When SnGe2Si3N8 (C2) (-2.4% biaxial strain in the (001) plane, other dimensions held) is calculated with GGA-PBE, the total energy per atom referenced to zero strain is 21.69 meV per atom and the average in-plane stress (tensile positive) is -12.52 GPa.
When NaHTeO4 (P21/c) is calculated with r²SCAN, the volume per atom is 13 A^3/atom.